Task: estimate the r2SCAN result for lanthanum yttrium sulfide (LaYS<sub>3</sub>) (No. 62).
Answer: vibrational free energy at 50 K 34 meV atom⁻¹, vibrational free energy at 100 K 31 meV atom⁻¹, vibrational free energy at 200 K 14 meV atom⁻¹, vibrational free energy at 298 K -14 meV atom⁻¹, vibrational free energy at 600 K -140 meV atom⁻¹ and vibrational free energy at 1000 K -368 meV atom⁻¹

Q: What does r2SCAN give for tellurium(VI) oxide (TeO<sub>3</sub>) (No. 182)?
A: The vibrational free energy at 50 K is 78 meV atom⁻¹, the vibrational free energy at 100 K is 77 meV atom⁻¹, the vibrational free energy at 200 K is 71 meV atom⁻¹, the vibrational free energy at 298 K is 58 meV atom⁻¹, the vibrational free energy at 600 K is -14 meV atom⁻¹ and the vibrational free energy at 1000 K is -163 meV atom⁻¹.

Q: What does r2SCAN give for zircon-type bismuth orthovanadate?
A: The vibrational free energy at 50 K is 63 meV atom⁻¹, the vibrational free energy at 100 K is 60 meV atom⁻¹, the vibrational free energy at 200 K is 47 meV atom⁻¹, the vibrational free energy at 298 K is 25 meV atom⁻¹, the vibrational free energy at 600 K is -77 meV atom⁻¹ and the vibrational free energy at 1000 K is -268 meV atom⁻¹.

Q: What does r2SCAN give for TaNdNaKO<sub>5</sub> (No. 129)?
A: The vibrational free energy at 50 K is 57 meV atom⁻¹, the vibrational free energy at 100 K is 54 meV atom⁻¹, the vibrational free energy at 200 K is 42 meV atom⁻¹, the vibrational free energy at 298 K is 21 meV atom⁻¹, the vibrational free energy at 600 K is -81 meV atom⁻¹ and the vibrational free energy at 1000 K is -273 meV atom⁻¹.

Q: What does r²SCAN+U give for TiMn<sub>2</sub>Sr<sub>3</sub>O<sub>9</sub> (No. 164)?
A: The vibrational free energy at 50 K is 62 meV atom⁻¹, the vibrational free energy at 100 K is 61 meV atom⁻¹, the vibrational free energy at 200 K is 52 meV atom⁻¹, the vibrational free energy at 298 K is 36 meV atom⁻¹, the vibrational free energy at 600 K is -52 meV atom⁻¹ and the vibrational free energy at 1000 K is -224 meV atom⁻¹.

Task: estimate the r2SCAN result for garnet-type Y<sub>2</sub>Sr<sub>3</sub>Ge<sub>3</sub>O<sub>12</sub>.
Answer: vibrational free energy at 50 K 64 meV atom⁻¹, vibrational free energy at 100 K 63 meV atom⁻¹, vibrational free energy at 200 K 53 meV atom⁻¹, vibrational free energy at 298 K 36 meV atom⁻¹, vibrational free energy at 600 K -53 meV atom⁻¹ and vibrational free energy at 1000 K -227 meV atom⁻¹

Q: What does r²SCAN+U give for CrGaGeO<sub>6</sub> (No. 102)?
A: The vibrational free energy at 50 K is 77 meV atom⁻¹, the vibrational free energy at 100 K is 76 meV atom⁻¹, the vibrational free energy at 200 K is 70 meV atom⁻¹, the vibrational free energy at 298 K is 58 meV atom⁻¹, the vibrational free energy at 600 K is -14 meV atom⁻¹ and the vibrational free energy at 1000 K is -163 meV atom⁻¹.

Task: estimate the r²SCAN+rVV10 result for Hg2ZnTe3 (Cc).
Answer: vibrational free energy at 50 K 15 meV atom⁻¹, vibrational free energy at 100 K 6 meV atom⁻¹, vibrational free energy at 200 K -29 meV atom⁻¹, vibrational free energy at 298 K -75 meV atom⁻¹, vibrational free energy at 600 K -261 meV atom⁻¹ and vibrational free energy at 1000 K -567 meV atom⁻¹